* wurtzite AlN (space group #186), C_N, total magnetic moment 0 μB for q = +3 and 1 μB for q = +2: r²SCAN (remark: one charge is never the lowest (negative U); the spin is unsure; one charge would lose its carrier to a band; such energies were too low in their lab check) vertical optical emission energy, conduction band to defect, charge +3 before capture 3.78 eV, vertical photoionisation energy for hole release from charge state +3 1.13 eV
* beta-N₄Si₃ (space group #176), As_Si, total magnetic moment 0 μB for q = +1 and 1 μB for q = 0: HISS (remark: one charge is never the lowest (negative U); such values missed their lab check) vertical optical emission energy, conduction band to defect, charge +1 before capture 0.72 eV, vertical photoionization energy for electron emission from charge state 0 4.06 eV, vertical emission energy for radiative hole capture at charge state 0 2.57 eV, vertical photoionisation energy for hole release from charge state +1 5.91 eV
* monoclinic HfO2 (space group P21/c), C on O's site, on the O site with 4 Hf neighbours at a mean 2.20 Å, net spin 1 μB at charge -1 and 0 μB at charge -2: HSE06 (remark: one charge is never the lowest (negative U); such energies were too low in their lab check) vertical optical emission energy, conduction band to defect, charge -1 before capture 1.75 eV, vertical photoionization energy for electron emission from charge state -2 3.70 eV
* 4H-CSi, B_C, quasi-cubic C site, spin moment 1 μB in charge state 0 and 0 μB in charge state -1: DD-r2SCAN (remark: such values missed their lab check) vertical optical emission energy, conduction band to defect, charge 0 before capture 2.32 eV, vertical photoionization energy for electron emission from charge state -1 3.10 eV, vertical emission energy for radiative hole capture at charge state -1 0.40 eV, vertical photoionisation energy for hole release from charge state 0 1.18 eV